## LiV2O5 (Pnma)
optB88-vdW results
maximum site-projected spin moment: 0.847 Bohr magnetons

## α-MoCl3 (C2/m), -3.6% biaxial strain in the (001) plane
HSE06@PBE results
maximum site-projected spin moment: 1.417 Bohr magnetons

## K2Mn6O13 (#12)
PBE+U results
maximum site-projected spin moment: 3.360 Bohr magnetons

## Ca2FeTaO6 (#123)
WC results
remark: doubtful
maximum site-projected spin moment: 2.735 Bohr magnetons

## NiCl2, sheet
HSE06 hybrid DFT results
maximum site-projected spin moment: 1.642 Bohr magnetons

## LaTiFe4Si4 (#12), under uniaxial strain of -1.5% in the [010] direction
DFT (PBE) results
remark: doubtful
maximum site-projected spin moment: 0.231 Bohr magnetons

## YMn3CoB (#191)
DFT (PBE) results
maximum site-projected spin moment: 1.970 Bohr magnetons

## FeSi (P63/mmc), started as NiAs type
DFT (PBEsol) results
remark: doubtful
maximum site-projected spin moment: 0.343 Bohr magnetons

## Li5Zr2Co3O10 (P1)
r2SCAN meta-GGA results
maximum site-projected spin moment: 2.990 Bohr magnetons

## Li2Mn3NbO8 (#12)
HSE06 hybrid DFT results
maximum site-projected spin moment: 3.766 Bohr magnetons

## Hg2Mn3O5 (#139)
DFT (PBEsol) results
remark: doubtful
maximum site-projected spin moment: 4.038 Bohr magnetons

## FeIn2O4 (#74)
PBE+U results
maximum site-projected spin moment: 3.740 Bohr magnetons